Sc2BN3 [P63mc] was studied in DFT (PBE), where its calculated smallest direct gap equals 2.413 eV.